Computed values

According to r2SCAN+rVV10, MoF6 adsorbed on hydroxylated (0001) surface of wurtzite ZnO with 5.6 bridging OH groups per nm² (1.08 nm² surface unit cell) (remark: includes a rearrangement of the surface; the polar slab has an unscreened field) has a shortest distance from the molecule's Mo to the surface's O of 1.74 Å, a shortest distance from the molecule's F to the surface's Zn of 2.04 Å, a shortest distance from the molecule's F to the surface's H of 1.67 Å, a largest Mo-F bond stretch on adsorption of 17 % and a Bader charge of the adsorbate of -0.79 e.